Simulation summary

Li2Mg3Ir2Al (P-4m2) was studied in DFT (r2SCAN), where its states at Fermi level with spin-orbit coupling equals 0.29 per eV per atom and its cohesive energy with spin-orbit coupling equals 3.54 eV/atom.
Y5Te3 (P63/mcm) was studied in r2SCAN+rVV10, where its states at Fermi level with spin-orbit coupling equals 0.52 per eV per atom.
Within DFT (r2SCAN), Ta2Ni3Zn (P63/mmc) is found to have a states at Fermi level with spin-orbit coupling of 0.78 per eV per atom and a cohesive energy with spin-orbit coupling of 5.25 eV/atom.
Within r2SCAN+rVV10, Zr2TeSe2 (Immm) is found to have a states at Fermi level with spin-orbit coupling of 0.51 per eV per atom.
τ-boride Ni21Sn2B6 was studied in DFT (r2SCAN), where its states at Fermi level with spin-orbit coupling equals 0.55 per eV per atom.
MgAu6Zn8 (R-3) was studied in DFT (r2SCAN), where its states at Fermi level with spin-orbit coupling equals 0.34 per eV per atom.
IrCuGa2 (Cmme) was studied in DFT (r2SCAN), where its states at Fermi level with spin-orbit coupling equals 0.10 per eV per atom.
Ba8Pt3Ag2 (C2/m) was studied in DFT (r2SCAN), where its states at Fermi level with spin-orbit coupling equals 0.52 per eV per atom.
La3Ir2Si2 (Cmcm) was studied in DFT (r2SCAN), where its states at Fermi level with spin-orbit coupling equals 0.61 per eV per atom and its cohesive energy with spin-orbit coupling equals 5.76 eV/atom.
Within DFT (r2SCAN), HfTaNb2C4 (P2/m) is found to have a states at Fermi level with spin-orbit coupling of 0.33 per eV per atom and a cohesive energy with spin-orbit coupling of 7.86 eV/atom.
YSnSe (P4/nmm) was studied in r2SCAN+rVV10, where its states at Fermi level with spin-orbit coupling equals 0.37 per eV per atom.
MnPd4Au4 (I4/mmm) was studied in DFT (r2SCAN), where its states at Fermi level with spin-orbit coupling equals 0.33 per eV per atom.
Y4BiSeS2 (P2/m) was studied in DFT (r2SCAN), where its states at Fermi level with spin-orbit coupling equals 0.35 per eV per atom.
Within DFT (r2SCAN), YAu7Ga5 (Imm2) is found to have a states at Fermi level with spin-orbit coupling of 0.22 per eV per atom.
LaMgPt2Al2 (P-3m1) was studied in DFT (r2SCAN), where its states at Fermi level with spin-orbit coupling equals 0.54 per eV per atom and its cohesive energy with spin-orbit coupling equals 4.86 eV/atom.
Within DFT (r2SCAN), Sr2RhIr3As4 (P-4m2) is found to have a states at Fermi level with spin-orbit coupling of 0.43 per eV per atom.
Within DFT (r2SCAN), HfRh (Immm) is found to have a states at Fermi level with spin-orbit coupling of 0.43 per eV per atom and a cohesive energy with spin-orbit coupling of 6.58 eV/atom.
Within r2SCAN+rVV10, La6Bi3As2Te (C2/m) is found to have a states at Fermi level with spin-orbit coupling of 0.25 per eV per atom.
Hf2RuSi2 (P4/mbm) was studied in DFT (r2SCAN), where its states at Fermi level with spin-orbit coupling equals 0.30 per eV per atom and its cohesive energy with spin-orbit coupling equals 6.42 eV/atom.
Within DFT (r2SCAN), Pt5AgGe (P4/mmm) is found to have a states at Fermi level with spin-orbit coupling of 0.63 per eV per atom.
K2Pu2I2Cl5 (I4/mmm) was studied in r2SCAN+rVV10, where its states at Fermi level with spin-orbit coupling equals 0.59 per eV per atom.
Within DFT (r2SCAN), HfWCr4 (F-43m) is found to have a states at Fermi level with spin-orbit coupling of 0.82 per eV per atom and a cohesive energy with spin-orbit coupling of 4.42 eV/atom.
Within r2SCAN+rVV10, Ag6Cu6Sb4TeSe12 (I-43m) is found to have a states at Fermi level with spin-orbit coupling of 0.74 per eV per atom.
Within DFT (r2SCAN), Y2Au4ZnAl3 (P-4m2) is found to have a states at Fermi level with spin-orbit coupling of 0.44 per eV per atom.